| crystal | case | theory | remark | Bader charge of the Zr atom [e] | total Bader charge of the ligands [e] | outward displacement of the Zr atom [Å] | length of the Zr atom's shortest bond to the surface [Å] | number of the Zr atom's remaining bonds to the surface |
|---|---|---|---|---|---|---|---|---|
| amorphous ZrF4 | top Zr atom (originally bonded to 6 F) carrying 2 PMe3, 1.39 nm² cell | r2SCAN+rVV10 | a state may be metastable; one site of one small amorphous model | 2.72 | 0.44 | 0.02 | 2.11 | 5 |